When a Zn atom (bonded to 4 O; 2.41 Å from the defect) at interstitial H (charge -1; as a hydroxyl; nearest metals Ga at 2.4 Å, Zn at 2.4 Å, Ga at 2.5 Å, Ga at 2.5 Å and In at 2.8 Å) in amorphous In-Ga-Zn oxide (In:Ga:Zn = 1:4:1) is calculated with r²SCAN (remark: not checked against measurements; a learned potential made the glass; metals trap two of the electrons, and in HSE06 such forms are almost never as stable as charge +1; without the cell's charged background, about 0.2 eV higher per unit of positive charge; with the core hole its sign may differ), the initial-state Zn 1s binding-energy shift (relative to its element's mean in the defect-free film) is -0.28 eV and the initial-state Zn 1s binding-energy shift (relative to the same atom without the defect) is -0.17 eV.
When a surface Cu atom (bonded to 9 Cu, and to Mo of the adsorbate; 0.2 Å below the adsorbate-free surface's top heavy atom) beside the adsorbed product of the step MoCl4* → MoCl3* + Cl* (earlier: MoCl5 dissociates at its bond to Cl) on bare (111)-oriented copper surface (1.14 nm⁻² coverage) is calculated with PBEsol ΔSCF on r2SCAN+rVV10 geometries (remark: its lab check passed, but had no case like this; the product may have lower forms), the core-level Cu 2p3/2 binding energy (from the Fermi level, calibrated to one measured line) is 933.00 eV and the core-level Cu 2p3/2 binding-energy shift (relative to the substrate's own line) is 0.19 eV.
We ran LDA on r2SCAN+rVV10 geometries on an MFM capacitor of tetragonal (P4mm) PbTiO3 (001) with its Ni-terminated NiAl(001) top and bottom electrodes shorted (16-cation-plane film, TiO2-terminated at the bottom and PbO-terminated at the top, NiAl (CsCl type) strained to the film in-plane lattice, sharp interfaces, single domain) (remark: not checked against measurements; a band edge may be pinned at the Fermi level; carriers spilled into the film in r2SCAN+rVV10, so barriers and fields reflect a pinned band edge, not the interface; such voltages were far off in lab checks, mostly with the wrong sign) and found that its built-in voltage (top electron barrier minus bottom, at zero displacement field) is 0.46 V.
We ran RPBE//r2SCAN+rVV10 on the reaction InCl(g) → InCl* (adsorption of a growth species) on bare (111)B face of InAs reconstructed with 2×2 periodicity (1.92 nm² supercell) (remark: not checked against measurements) and found that its adsorption energy (negative if bound) is 0.07 eV.
When cubic zinc-blende ZnS with 50% of the cations substituted by Mg (fully relaxed Zn24Mg24S48 supercell, one special quasi-random structure) is calculated with r2SCAN+rVV10 (remark: not checked against measurements), the lattice constant a is 5.508 Å.
When the band of the Si-Ge stretch of GeH3 bonded to Si (mixed with the motion of the slab's own bonds; one mode per cell) at the reacting site after the step GeH4(g) → GeH3* + H* (at the two atoms of one dimer (bare Si and bare Si)) on clean Si(001)-2×1 (2.4 nm² cell) is calculated with rev-vdW-DF2 (remark: the product may have lower forms), the mean length of the stretching bonds is 2.399 Å.
When a Ga atom (bonded to 4 O; 3.95 Å from the defect) at an O vacancy holding one H (charge -1; as H on metal; the missing O was bonded to 2 In and 1 Ga; nearest metals Ga at 1.9 Å, In at 2.3 Å, In at 2.5 Å, In at 3.6 Å and Ga at 3.7 Å) in amorphous In-Ga oxide (In:Ga = 1:1) is calculated with r²SCAN (remark: such values missed their lab check; a learned potential made the glass; it may ionize in a larger cell; metals trap two of the electrons, and in HSE06 such forms are almost never as stable as charge +1), the quadrupole coupling C_Q of ⁷¹Ga is -20.5 MHz and the field-gradient asymmetry η is 0.56.
We ran ωB97M-V//r2SCAN+rVV10 on the reaction SiH3* → SiH2* + H* (decomposition of an adsorbed fragment; the group's H moves to a surface Ga atom that is two bonds from its site, and its Si atom bonds to a surface As atom that is three or more bonds from its site) at two bonded surface atoms (Ga-SiH3 and As-H) on otherwise clean GaAs(110) (1.35 nm² cell) (remark: not checked against measurements) and found that its reaction energy is 0.28 eV and its reaction energy (to the product, at the best site found) is 0.15 eV.
When a Zn atom (neighbours O at 1.86, 1.98 and 2.02 Å; H at 1.63 Å; nearest metal Ga at 2.90 Å; 1.63 Å from the defect) at interstitial H (charge -1; as H on metal; nearest metals Zn at 1.6 Å, In at 1.9 Å, Ga at 2.5 Å, Ga at 3.0 Å and Ga at 3.4 Å) in amorphous 1:1:2 indium-gallium-zinc oxide is calculated with r²SCAN (remark: not checked against measurements; a learned potential made the glass; usually not the lowest form at this charge; includes a lasting rearrangement of the glass; without the cell's charged background, about 0.2 eV higher per unit of positive charge; with the core hole its sign may differ), the initial-state Zn 1s binding-energy shift (relative to its element's mean in the defect-free film) is 0.18 eV and the initial-state Zn 1s binding-energy shift (relative to the same atom without the defect) is 0.33 eV.
We ran ωB97M-V/SMD//B3LYP-D4 with 12 explicit outer waters and a learned potential's vibrations on the aqueous conversion of [Mg(C10H12N2O8)(H2O)]²⁻ (pentagonal bipyramidal, singlet, ligand bound by 2 amine N and 4 carboxyl O) to [Mg(C10H12N2O8)]²⁻ (octahedral, singlet, ligand bound by 2 amine N and 4 carboxyl O) (balanced by liquid water; ligand, in any protonation state: ethylenediaminetetraacetate) (remark: not checked against measurements; unsure by about 10 kJ/mol) and found that its standard Gibbs energy change at 25 °C is 5.0 kJ/mol.
When a single aluminum adatom at an A-type step, with its square microfacet, on Mg(0001) is calculated with transition-state theory on r2SCAN+rVV10 (remark: this method missed its lab check on barriers; the adatom is metastable, as it's lower once it enters or rearranges the surface; only a scale, as the barrier is under 3 kT), the rate per path of hopping on the terrace (25 °C) is 2e+11 s⁻¹, the rate per path of hopping on the terrace (100 °C) is 3.3e+11 s⁻¹, the rate per path of hopping on the terrace (250 °C) is 5.9e+11 s⁻¹ and the rate per path of hopping on the terrace (400 °C) is 8.1e+11 s⁻¹.
When anatase TiO2 with 1 S for O in 16 formula units (stress-free, space group P1, the ideal anatase cell's axes a ≤ b) is calculated with PBEsol on r2SCAN+rVV10 geometries (remark: not checked against measurements; functionals give different space groups), the mean Born effective charge of S along a is -0.48 e, the mean Born effective charge of S along b is -3.55 e and the mean Born effective charge of S along c is -1.55 e.